Compound; Space group; System; Functional; Electron work function [eV]
CuNiSc2; P21/m, monoclinic; (10-2) face, no spin; r²SCAN; 3.5
Pd6CuCd5; Immm; (100) surface; r²SCAN; 4.3
RuMn; Pm-3m, cubic; (110) face; r²SCAN; 4.4
Ta4Mn5CoAl2; Amm2; (010) surface; r²SCAN; 4.1